Calculated properties

Compound & Space group & System & Theory & Result \\
\hline
LaRuF7 (lanthanum ruthenium fluoride) & P21/c, monoclinic & - & r²SCAN+rVV10 & energy of formation -3.10 eV per atom \\
Zr2AgB3 & R-3m & compare: mixture & RPBE & volume in RPBE 13.11 Å³ per atom; formation energy in RPBE -0.736 eV per atom \\
Ba2TaO5 & Pnma & - & r²SCAN & calculated least direct gap 2.88 eV \\
AgSbTeS & R3m, rhombohedral & - & vdW-DF3-opt2 & density 6.65 g/cm³; energy above competing phases 48 meV/atom \\